Simulation summary

According to GGA-PBEsol, V12Al3Sn (Fm-3) (remark: doubtful: the cell and its end members may not have kept one structure) has an energy of mixing from V3Sn and V3Al in the Pm-3n structure of -3.154 meV/atom.

At the optB88-vdW level, Sn3AlV12 (Fm-3) (remark: doubtful: it includes the strain energy of another functional's geometry) shows an energy of mixing from V3Sn and V3Al in the Pm-3n structure of -12.93 meV/atom.